DFT results

| compound | symmetry | method | remark | result |
|---|---|---|---|---|
| CsKAl2Pb2 | P4mm | r2SCAN | - | elastic stiffness coefficient c44 4.89 GPa; νH 0.254; vL (polycrystal) 2.277 km/s; speed of sound (shear waves, polycrystal) 1.309 km/s; Debye temperature ΘD from the average sound velocity 132.4 K |
| Sr2Na2NiO2Se2 | I4/mmm, no. 139 | r2SCAN | doubtful | elastic stiffness coefficient c44 36.15 GPa; νH 0.243; vL (polycrystal) 4.916 km/s; speed of sound (shear waves, polycrystal) 2.865 km/s; Debye temperature ΘD from the average sound velocity 354.3 K |
| Ag2MgSiTe4 | I-42m, no. 121 | SevenNet-l3i5 (machine-learned potential) | - | elastic stiffness coefficient c44 13.42 GPa; νH 0.361; vL (polycrystal) 3.213 km/s; speed of sound (shear waves, polycrystal) 1.498 km/s; Debye temperature ΘD from the average sound velocity 157.9 K |
| MgInBr2Cl | P4/mmm, no. 123 | SevenNet-0 (machine-learned potential) | - | elastic stiffness coefficient c44 9.70 GPa; νH 0.325; vL (polycrystal) 3.353 km/s; speed of sound (shear waves, polycrystal) 1.706 km/s; Debye temperature ΘD from the average sound velocity 186.1 K |
| intermetallic AgAuSn4 | P4/mmm, no. 123 | PET-OMat-S (machine-learned potential) | - | elastic stiffness coefficient c44 3.22 GPa; νH 0.458; vL (polycrystal) 2.634 km/s; speed of sound (shear waves, polycrystal) 0.733 km/s; Debye temperature ΘD from the average sound velocity 83.86 K |
| Rb3TlCl4 (rubidium thallium chloride) | I4/mmm, no. 139 | PET-OMat-S (machine-learned potential) | - | elastic stiffness coefficient c44 5.18 GPa; νH 0.283; vL (polycrystal) 2.734 km/s; speed of sound (shear waves, polycrystal) 1.504 km/s; Debye temperature ΘD from the average sound velocity 150.1 K |
| Na2InGaSe4 | I-4 | PET-OMAD-S (machine-learned potential) | - | elastic stiffness coefficient c44 12.38 GPa; νH 0.385; vL (polycrystal) 2.901 km/s; speed of sound (shear waves, polycrystal) 1.255 km/s; Debye temperature ΘD from the average sound velocity 139.1 K |
| CuFe2IO6 | R3 | SevenNet-0 (machine-learned potential) | doubtful: the cell is unstable against strain in DFT | elastic stiffness coefficient c44 35.98 GPa; νH 0.337; vL (polycrystal) 4.742 km/s; speed of sound (shear waves, polycrystal) 2.351 km/s; Debye temperature ΘD from the average sound velocity 347.4 K |
| intermetallic BaAuIn3 | I4mm, no. 107 | PET-MAD-S 1.6 (machine-learned potential) | - | elastic stiffness coefficient c44 30.17 GPa; νH 0.312; vL (polycrystal) 3.190 km/s; speed of sound (shear waves, polycrystal) 1.669 km/s; Debye temperature ΘD from the average sound velocity 183.3 K |
| Ni5SiP | P4/mmm, no. 123 | MACE-MPA-0 (machine-learned potential) | - | elastic stiffness coefficient c44 110.2 GPa; νH 0.315; vL (polycrystal) 6.438 km/s; speed of sound (shear waves, polycrystal) 3.347 km/s; Debye temperature ΘD from the average sound velocity 497.3 K |
| RbCdIrCl6 (rubidium cadmium iridium chloride) | P312, no. 149 | PBEsol | - | elastic stiffness coefficient c44 6.76 GPa; νH 0.321; vL (polycrystal) 2.725 km/s; speed of sound (shear waves, polycrystal) 1.398 km/s; Debye temperature ΘD from the average sound velocity 151.3 K |
| InGa3P2Sb2 | P-4m2 | PET-MAD-S 1.6 (machine-learned potential) | - | elastic stiffness coefficient c44 45.37 GPa; νH 0.256; empirical-model Hv 5.159 GPa; vL (polycrystal) 4.533 km/s; speed of sound (shear waves, polycrystal) 2.597 km/s; Debye temperature ΘD from the average sound velocity 290.7 K |
| Cd2Zn3S4Te | R3m, no. 160 | PET-OMAD-S (machine-learned potential) | - | elastic stiffness coefficient c44 15.33 GPa; νH 0.350; vL (polycrystal) 4.213 km/s; speed of sound (shear waves, polycrystal) 2.025 km/s; Debye temperature ΘD from the average sound velocity 238.8 K |
| intermetallic RbLi2Bi | R-3m, no. 166 | PBEsol | - | elastic stiffness coefficient c44 5.06 GPa; νH 0.200; vL (polycrystal) 2.747 km/s; speed of sound (shear waves, polycrystal) 1.682 km/s; Debye temperature ΘD from the average sound velocity 176.4 K |
| TiVP (titanium vanadium phosphide) | Pmmn, no. 59 | MACE-MPA-0 (machine-learned potential) | doubtful | elastic stiffness coefficient c44 121.7 GPa; νH 0.272; vL (polycrystal) 8.161 km/s; speed of sound (shear waves, polycrystal) 4.568 km/s; Debye temperature ΘD from the average sound velocity 640.9 K |
| In6AlP7 | I-4m2 | PET-MAD-S 1.6 (machine-learned potential) | - | elastic stiffness coefficient c44 43.43 GPa; νH 0.292; empirical-model Hv 4.855 GPa; vL (polycrystal) 4.963 km/s; speed of sound (shear waves, polycrystal) 2.691 km/s; Debye temperature ΘD from the average sound velocity 306.1 K |